DFT results

DFT-PBEsol run on In5Sb2As3 in C2 finished: lattice constant a = 13.95 Å, lattice constant b = 6.286 Å, lattice constant c = 9.866 Å, density = 5.635 g/cm³, mean distance to the nearest neighbour = 2.678 Å, mean distance from Sb to its 4 nearest neighbours = 2.810 Å
DFT-PBEsol run on ZnCdTe2 in I-42d finished: lattice constant a = 6.276 Å, lattice constant c = 12.45 Å, density = 5.866 g/cm³, mean distance to the nearest neighbour = 2.670 Å, shortest distance between two atoms = 2.628 Å
DFT-PBEsol run on monoclinic BiBaO3 in C2/m, point defect Pb_Bi (site 1 of 2), 25% Pb doping finished: lattice constant a = 10.58 Å, lattice constant b = 6.106 Å, lattice constant c = 6.157 Å, mean distance from the doped site to its 6 nearest neighbours = 2.208 Å, change in volume per atom = -1.109 %
DFT-PBEsol run on Ge2Si in P3m1, point defect As_Ge (next to 3 Ge and 1 Si), +4.5% (0001) biaxial strain ({111} of the parent cubic lattice), 2.78% As-doped finished: lattice constant a = 4.138 Å, lattice constant c = 9.500 Å, mean distance from the doped site to its 4 nearest neighbours = 2.532 Å, change in volume per atom = -0.166 %